Calculated properties

LDA run on ferroelectric orthorhombic zirconia (010) surface, 15.3 Å thin film (remark: doubtful: it includes the strain energy of another functional's geometry) finished: surface formation energy = 2.0 J m⁻² [lab value: ZrO2 (monoclinic, P21/c): mean surface energy 2.9 J/m² (surface enthalpy, hydrated surface, averaged over facets, calorimetry on nanoparticles)]
PBEsol+D3(BJ) run on Ca₃AsPO₈ in No. 160 finished: electron effective mass = 0.49 m₀
PBEsol run on Lu-Zn compound Lu₂Zn₁₇ in No. 166, Al at the Zn position (10-fold site), site fraction 1/34 finished: electronic density of states near the Fermi level (within about 0.4 eV) = 0.215 states/eV per atom
rev-vdW-DF2 run on Mo₄O₂Se₃Te₃ in No. 6 finished: calculated density = 7.051 g/cc, mean distance to the closest neighbouring atom = 2.372 Å, a = 5.641 Å, b = 3.247 Å, c lattice constant = 13.34 Å, conventional unit cell angle β = 93.41 deg
r²SCAN run on Sc2GaAlN4 in I-4, neutral Ga vacancy, 32-atom cell (remark: doubtful) finished: total spin moment ms of the cell = 1 Bohr magnetons
PBEsol run on Zr₂Nb₃C₂N₃ in No. 8 finished: a = 10.50 Å, b = 3.197 Å, c lattice constant = 7.744 Å, calculated density = 7.743 g/cc, mean distance to the closest neighbouring atom = 2.199 Å, conventional unit cell angle β = 119.5 deg
r²SCAN run on potassium metaantimonate (10-11) surface in No. 148, 4.5 Å thin film finished: ionization energy = 5.9 eV
PBE run on CoNiCuSn in P21/m, (010) surface, 4.3 Å film finished: electronic density of states near the Fermi level (within about 0.2 eV) = 1.001 states/eV per atom, spin polarisation near the Fermi level = -38.95 %, largest atomic spin magnetic moment = 1.626 Bohr magnetons